ωB97M-V/C-PCM//B3LYP-D4 with no outer waters gives the ligand exchange [Y(H2O)8]³⁺ + F⁻ → [YF(H2O)7]²⁺ + H2O in water (remark: the same calculation in ωB97M-V/SMD missed its lab check) a base-10 logarithm of the binding constant K at 25 °C of 23.3.